{"compound": "Cs2InCrI6", "space_group": "Fm-3m", "method": "hybrid DFT (HSE06)", "remark": "not the ground state", "calculated energy band gap [eV]": 1.09}
{"compound": "ScGaBr6", "space_group": "Fm-3m", "system": "same cell size and shape as YGaBr6", "method": "hybrid DFT (HSE06)", "calculated minimum vertical band gap [eV]": 1.217}